{"formula": "ordered InP₀.₅Sb₀.₅", "sg": "P1", "case": "neutral vacancy on the antimony sublattice (VSb) (site 1 of 2), 36-atom host supercell", "xc": "GGA-PBEsol", "remark": "doubtful: a missing or small moment may come from starting with too little spin, or none", "calculated ε(lowest unoccupied) − ε(highest occupied) [eV]": 0.000}
{"formula": "Cu2CdSnTe4", "sg": "I-42m", "case": "Ge substituting for Te, 1 in 16", "xc": "rev-vdW-DF2", "calculated ε(lowest unoccupied) − ε(highest occupied) [eV]": 0.000}
{"formula": "MgTl₂SnTe₄", "sg": "I-42m", "case": "neutral vacancy on the tin sublattice (VSn), 32-atom host supercell", "xc": "GGA-PBEsol", "calculated ε(lowest unoccupied) − ε(highest occupied) [eV]": 0.000}
{"formula": "ordered Ga₀.₅Al₀.₅P₀.₅Sb₀.₅", "sg": "P3m1", "case": "neutral vacancy on the aluminum sublattice (VAl) (next to 1 P and 3 Sb), 48-atom host supercell", "xc": "HSE", "calculated ε(lowest unoccupied) − ε(highest occupied) [eV]": 0.000}
{"formula": "cinnabar (HgS)", "sg": "P3221", "case": "As substituting for Hg, 16.7% As", "xc": "HSE", "calculated ε(lowest unoccupied) − ε(highest occupied) [eV]": 0.000}
{"formula": "TlGeSbBr6", "sg": "P312", "case": "neutral Br vacancy, 27-atom cell", "xc": "r2SCANh", "calculated ε(lowest unoccupied) − ε(highest occupied) [eV]": 1.490, "total magnetic moment per cell [μ_B]": 1, "largest on-site spin moment [μ_B]": 0.516}
{"formula": "K₂As₃", "sg": "Fmmm", "case": "neutral vacancy on the arsenic sublattice (VAs) (site 1 of 2), 30-atom host supercell", "xc": "HSE", "calculated ε(lowest unoccupied) − ε(highest occupied) [eV]": 0.378, "total magnetic moment per cell [μ_B]": 1, "largest on-site spin moment [μ_B]": 0.166}
{"formula": "YAsS", "sg": "Pnma", "case": "N substituting for S, 1 in 16", "xc": "r²SCAN", "calculated ε(lowest unoccupied) − ε(highest occupied) [eV]": 0.000}
{"formula": "ordered Ga₀.₇₅Al₀.₂₅P₀.₂₅Sb₀.₇₅", "sg": "Pmm2", "xc": "DFT-LDA", "calculated ε(lowest unoccupied) − ε(highest occupied) [eV]": 0.148}
{"formula": "stannite Cu₂HgSnTe₄", "case": "iridium incorporated on the tin sublattice (IrSn), on 1 of 4 sublattice sites", "xc": "r²SCAN", "calculated ε(lowest unoccupied) − ε(highest occupied) [eV]": 0.000}
{"formula": "ordered Hg₀.₅Zn₀.₅S₀.₇₅Se₀.₂₅", "sg": "Cm", "case": "bismuth incorporated on the selenium sublattice (BiSe), on 1 of 4 sublattice sites", "xc": "r2SCAN+rVV10", "remark": "doubtful: the moment doesn't fit the electron count, so bands are partly filled on this k-mesh", "calculated ε(lowest unoccupied) − ε(highest occupied) [eV]": 0.000}
{"formula": "ordered Cd₀.₅Hg₀.₅Se₀.₅Te₀.₅", "sg": "P2", "case": "thallium incorporated on the cadmium sublattice (TlCd) (next to 1 Se and 3 Te), on 1 of 6 sublattice sites", "xc": "vdW-DF2", "calculated ε(lowest unoccupied) − ε(highest occupied) [eV]": 0.000}